Simulation summary

SG4 gives Y8P4TeSe3 in Imm2 (at 1 GPa) a volume of 23.0 Å³/atom.
r2SCAN gives In4BiSe3 in I4/mmm (on the lattice of In4BiTe3) a density of states within about 0.2 eV of the Fermi level of 0.426 states/eV per atom.